Mg2AlO2(BO3) [Pbam]; HSE06; calculated E_gap: 7.3 eV